VSnO$_{2}$ in #166
functional: r²SCAN+rVV10
enthalpy of formation: -1.93 eV atom⁻¹

CaRu$_{2}$As$_{2}$ in #139
functional: r2SCAN meta-GGA
enthalpy of formation: -0.74 eV atom⁻¹

Pd$_{6}$CuNiZn$_{4}$ in #139
functional: SevenNet-l3i5 (machine-learned potential)
enthalpy of formation: -0.41 eV atom⁻¹

Sr$_{2}$MgAs$_{2}$ in #36
functional: PET-OMat-S (machine-learned potential)
enthalpy of formation: -1.06 eV atom⁻¹

Lu$_{4}$Se$_{3}$S$_{3}$ in #26
functional: DFT (PBEsol)
enthalpy of formation: -1.89 eV atom⁻¹

Rb$_{2}$NaAuO in #123
functional: WC
remark: doubtful: it includes the strain energy of another functional's geometry
enthalpy of formation: -0.67 eV atom⁻¹

Au$_{4}$SnPbSb$_{4}$ in #12
functional: AM05
remark: doubtful: it includes the strain energy of another functional's geometry
enthalpy of formation: 0.07 eV atom⁻¹

ZnMg$_{3}$S$_{3}$Se in #160
functional: r2SCAN meta-GGA
enthalpy of formation: -1.42 eV atom⁻¹

MgZnSn in #186
functional: HSE06 hybrid DFT
remark: doubtful: it includes the strain energy of another functional's geometry
enthalpy of formation: -0.08 eV atom⁻¹

Zn$_{7}$Se$_{5}$Te$_{2}$ in #160
functional: PET-OMat-S+D3(BJ) (machine-learned potential)
enthalpy of formation: -0.56 eV atom⁻¹

SrPd$_{2}$GeP in #107
functional: PET-OMAD-S (machine-learned potential)
enthalpy of formation: -0.83 eV atom⁻¹

MoIr$_{4}$Al$_{3}$ in #123
functional: HSE06 hybrid DFT
enthalpy of formation: -0.74 eV atom⁻¹

Zn$_{3}$AsBrCl$_{2}$ in #6
functional: r2SCAN meta-GGA
enthalpy of formation: -0.91 eV atom⁻¹

karrooite (MgTi$_{2}$O$_{5}$)
functional: r2SCAN meta-GGA
enthalpy of formation: -3.28 eV atom⁻¹
measured: formation enthalpy -2509.3 kJ/mol, or -3.251 eV/atom (298 K, solution calorimetry)

Ge5C3 in I-42m
functional: rSCAN
remark: doubtful: it includes the strain energy of another functional's geometry
enthalpy of formation: 0.50 eV atom⁻¹

CuSbSe in #31
functional: rev-vdW-DF2
enthalpy of formation: -0.10 eV atom⁻¹

Ba$_{2}$AlTaO$_{6}$ in #225
functional: DFT (PBEsol)
enthalpy of formation: -3.12 eV atom⁻¹

Na2Te in P4/nmm
functional: PET-OMAD-S (machine-learned potential)
enthalpy of formation: -0.86 eV atom⁻¹
measured: Na2Te (II): formation enthalpy -84 kcal/mol

MgCd$_{3}$Zn$_{2}$Se$_{6}$ in #156
functional: r2SCAN meta-GGA
enthalpy of formation: -0.88 eV atom⁻¹

V$_{2}$Tl in #139
functional: r2SCAN meta-GGA
enthalpy of formation: 0.24 eV atom⁻¹

Mg$_{3}$ZnSe$_{4}$ in #8
functional: r²SCAN+D3(BJ)
enthalpy of formation: -1.29 eV atom⁻¹

NbPtAg4 in F-43m
functional: DFT (PBEsol)
enthalpy of formation: 0.32 eV atom⁻¹

Al$_{3}$PAs$_{2}$ in #156
functional: r²SCAN-L
enthalpy of formation: -0.64 eV atom⁻¹

La$_{2}$GeMoO$_{8}$ in #82
functional: DFT (PBEsol)
enthalpy of formation: -2.70 eV atom⁻¹

Ga$_{3}$AlNSbAs$_{2}$ in #6
functional: r2SCAN meta-GGA
enthalpy of formation: -0.28 eV atom⁻¹

BaAgGe$_{3}$ in #107
functional: PET-OMAD-S (machine-learned potential)
enthalpy of formation: -0.38 eV atom⁻¹

MnFeCo$_{2}$Ni$_{8}$ in #42
functional: rev-vdW-DF2
remark: doubtful: it includes the strain energy of another functional's geometry
enthalpy of formation: -0.01 eV atom⁻¹

LiAg$_{2}$SO$_{4}$F in #111
functional: TPSS
enthalpy of formation: -1.17 eV atom⁻¹

Pb4SSeTe2 in P3m1
functional: r2SCAN meta-GGA
enthalpy of formation: -0.44 eV atom⁻¹

Cd$_{2}$InN in #194
functional: DFT (PBEsol)
enthalpy of formation: 0.41 eV atom⁻¹

ZrPt2Ni in P4/mmm
functional: optPBE-vdW
enthalpy of formation: -0.89 eV atom⁻¹

Mg$_{6}$CuGa$_{2}$ in #189
functional: r2SCAN meta-GGA
enthalpy of formation: -0.12 eV atom⁻¹